First-principles data

Crystal	System	Functional	Remark	Result
GeH4 on an unsupported h-BN monolayer	coverage 0.74 per nm², intact	r²SCAN+rVV10	-	net Bader charge on the adsorbate 0.00 e; vacuum level shift on adsorption 0.02 eV
bare Ir(111)	band of the Ir-F stretch of F bonded to Ir (mixed with the skeletal bend at B bonded to two F and Ir; one mode per cell) at the reacting site before the step F* + BF2* → BF3 (earlier: BF3 dissociates at its bond to F), 1.0 nm² cell	rev-vdW-DF2	such values missed their lab check in r2SCAN+rVV10	harmonic wavenumber 510 cm-1
Al1 N1	point defect Fe_Al, charge 0, spin 5/2, about C3v symmetry, nucleus: Al with 4 N at 1.88 to 1.90 Å, 3.12 Å from the atom with the most spin, mean of 9 alike	DD-PBE0 on HSE06 geometries	-	quadrupole coupling eQVzz/h of ²⁷Al 1.76 MHz; net spin on the atom (in its Voronoi cell) 0.010 electrons
reaction Co(acac)2* → Co(CH3C(O)CHC(CH2)O)(acac)* + H* on Si-terminated CoSi2(111) precovered with 4.0 CH3 per nm²	1.49 nm² cell, acac: acetylacetonate	RPBE//rev-vdW-DF2	the surface itself rearranges	energy of the transition state relative to the gas-phase reactant 1.91 eV